DFT results

* adsorbate-free W(110), surface W atom (bonded to 10 W, and to F of the adsorbate; level with the adsorbate-free surface's top heavy atom; one of 3 alike) beside reacted HF (split into F (on W) and H (on W)), adsorption density 0.88 nm⁻²: r2SCAN on r2SCAN+rVV10 geometries (remark: other products may be lower) ground-state q_Bader(W) 0.11 e, Bader charge on W in the core-hole state, including the charge of the hole -0.43 e